compound	case	theory	remark	result
the reaction Ru(PhEt)(chd)* → Ru(cyclo[CH2CHCHCHCHCH])(PhEt)* + H* on Ru(0001) precovered with 7.5 O per nm²	1.59 nm² cell, PhEt: ethylbenzene, chd: 1,3-cyclohexadiene	harmonic transition-state theory on rev-vdW-DF2	this method missed its lab check on clean surfaces' barriers; may be too fast, as any rise to the separated fragments isn't counted	log10 of the forward rate constant in s⁻¹ (200 °C) 9.1; log10 of the forward rate constant in s⁻¹ (300 °C) 9.9; log10 of the forward rate constant in s⁻¹ (400 °C) 10.4
the reaction cyclo[C(CH3)CH2CHCHCHCH]* → PhMe* + H* on Mo(110)	-	harmonic transition-state theory on rev-vdW-DF2	this method missed its lab check on barriers	log10 of the forward rate constant in s⁻¹ (200 °C) 13.0; log10 of the forward rate constant in s⁻¹ (300 °C) 13.1; log10 of the forward rate constant in s⁻¹ (400 °C) 13.1; log10 of the backward rate constant in s⁻¹ (300 °C, per site at unit coverages) 4.3